O vacancy close to the o-HfO2(100)/a-Al2O3 heterointerface, orthorhombic HfO2, 2.8 Å from interface 2, Hf CN = 4
functional: HSE
remark: one site in one model; this method missed its lab check
isotropic 177Hf hyperfine splitting constant of the atom bearing the most spin density, in the +1 charge state: 58.6 MHz

an O vacancy with added H near the interface of monoclinic HfO2(001) on amorphous SiO2, 0.2 Å into the monoclinic HfO2 from interface 1
functional: HSE
remark: one site in one model; the defect moves or rebonds away from this site; its depth differs with its charge; this method missed its lab check
isotropic 177Hf hyperfine splitting constant of the atom bearing the most spin density, in the 0 charge state: 330.0 MHz